Q: What does r2SCAN on HSE06 geometries give for the La–H complex (La$_{\mathrm{Hf}}$–H$_{\mathrm{i}}$) in ordered Hf$_{0.5}$Zr$_{0.5}$O$_2$ [Pc] (polar orthorhombic phase, Hf and Zr in alternate (001) planes, charge +1, spin 1/2, about C1 symmetry, nucleus: Zr with 7 O at 2.01 to 2.35 Å, 2.11 Å from the atom with the most spin) (remark: a lower, rearranged state exists)?
A: The e²qQ/h (⁹¹Zr) is -15.9 MHz and the net unpaired spin inside the atomic Voronoi polyhedron is -0.011 electrons.